Calculated properties

Crystal, Symmetry, Theory, Magnetization M [Bohr magnetons per atom]
Co2Ni9Zn, No. 123, r²SCAN, 0.8
Cu2AsF6, No. 15, r²SCAN+rVV10, 0.1
UP2Se6, No. 84, r²SCAN+rVV10, 0.2
KCo2O4, No. 59, r²SCAN+U, 0.0